DFT results

* an O vacancy with added H near the interface of amorphous Al2O3 on amorphous InGaZnO4, 5.1 Å into the amorphous Al2O3 from interface 1: DFT (r2SCAN) (remark: one site in one model; a nearby site is lower; a lower state of another sort isn't counted; a lower structure may be missing; the passivant doesn't stay bonded at the defect; not checked against measurements) passivation reaction energy at the midgap Fermi level of amorphous InGaZnO4, chemical potential set by H2 molecules (negative if exothermic) -1.87 eV
* low quartz (silicon(IV) oxide), N_O-P_Si complex, charge -1, spin 1/2, about C1 symmetry, nucleus: Si with 4 O at 1.60 to 1.62 Å, 2.99 Å from the atom with the most spin: hybrid DFT (HSE06) (remark: this charge is never the stable one; the isotropic part lacks core polarization) ²⁹Si a_iso 9.72 MHz, ²⁹Si anisotropic hyperfine parameter b (with A∥ = a + 2b) 0.52 MHz
* ZnTe (F-43m), slip by 1/2[1-10] on (111), in the shuffle set, under 3% tensile strain along the plane's normal, counting the work against that constant stress: LDA on r²SCAN geometries (remark: not checked against measurements) unstable SFE with both in-plane and out-of-plane relaxation 703 mJ/m²
* aqueous conversion of [Bi(NO3)(H2O)7]²⁺ (square antiprismatic, singlet, ligand bound by 1 O) to [Bi(NO3)(H2O)5]²⁺ (pentagonal bipyramidal, singlet, ligand bound by 2 O), balanced by liquid water; ligand, in any protonation state: nitrate: ωB97M-V/SMD//B3LYP-D4 with no outer waters (remark: not checked against measurements) standard Gibbs free energy change at 25 °C 7.9 kJ/mol
* organosilicate glass (SiCOH) with CH2 as a quarter of its bridges (modelled as Si32C16O48H32), reaction Si-O + HF → Si-F + H-O of one molecule with one Si-O bond, at one 1.62 Å bond picked as typical, with the attacked Si bonded to 4 O, and the leaving O to 2 Si at an angle of 144° to the bond, at the transition state: r²SCAN+rVV10 (remark: the glass is a bond-switching model) ν_imag (rest of the glass frozen) 119 1/cm, Si(attacked)–O(leaving) distance 1.80 Å, separation between the Si under attack and the incoming molecule's F 1.94 Å, F(molecule)–H(transferred) distance 1.34 Å, r(leaving O···transferred H) 1.07 Å
* Al3Sc (Pm-3m), dissolved Hf, rich limits set by the pure elements or spontaneous vacancies, ignoring other compounds: RPBE on r²SCAN geometries (remark: the same calculation in r2SCAN missed its lab check; this route is in doubt) equilibrium activation energy Q for diffusion via Al vacancies in the Al-rich limit, measured from its lowest-energy site 4.92 eV, Q (V_Al mechanism, equilibrium, Sc-rich, from the most stable site) 2.01 eV
* OSG (SiCOH) with two methyl groups per three Si atoms (modeled as Si27C18O45H54), reaction Si-O + NH3 → Si-NH2 + H-O of one molecule with one Si-O bond, one representative site, d(Si–O) = 1.61 Å, ∠Si–O–Si = 145°, attacked Si bound to 4 O, leaving O to 2 Si: r²SCAN+rVV10 (remark: not checked against measurements; the glass is a bond-switching model) pre-reactive complex energy relative to the separated reactants (free molecule and empty glass) -0.41 eV
* gas-phase reaction As(OEt)3 → AsH(OEt)2 + MeCHO: transition-state theory on ωB97M(2)//PBE0-D3(BJ) (remark: not checked against measurements) log10 of the high-pressure-limit rate constant in s⁻¹ at 200 °C -11.4, log10 of the high-pressure-limit rate constant in s⁻¹ at 300 °C -7.1, log10 of the high-pressure-limit rate constant in s⁻¹ at 400 °C -4.1